DFT results

At the DFT (PBE) level, TiSc3N4 [Pm-3m, #221] shows a D_calc of 4.521 g cm⁻³, a mean NN distance of 2.221 Å, an a of 4.443 Å, a Sc–neighbour distance averaged over the 6 closest atoms of 2.221 Å and a Ti–neighbour distance averaged over the 6 closest atoms of 2.221 Å. At the DFT (PBE) level, NbTa2TiO8 [C2/m, #12] shows a D_calc of 7.426 g cm⁻³, a mean NN distance of 2.033 Å, an a of 9.735 Å, a b-axis lattice constant of 5.960 Å, a length of lattice vector c of 4.861 Å and a conventional unit-cell parameter β of 90.61 °. At the DFT (PBEsol) level, Ru3Pd [Imm2, #44] shows a D_calc of 12.51 g cm⁻³, a mean NN distance of 2.623 Å, an a of 2.709 Å, a b-axis lattice constant of 8.597 Å, a length of lattice vector c of 4.671 Å and a Ru–neighbour distance averaged over the 12 closest atoms of 2.678 Å. According to r2SCAN meta-GGA, Sn4S5TeSe2 [Cm] has a D_calc of 4.906 g cm⁻³, a mean NN distance of 2.634 Å, an a of 13.06 Å, a b-axis lattice constant of 7.614 Å, a length of lattice vector c of 7.578 Å and a conventional unit-cell parameter β of 124.2 °.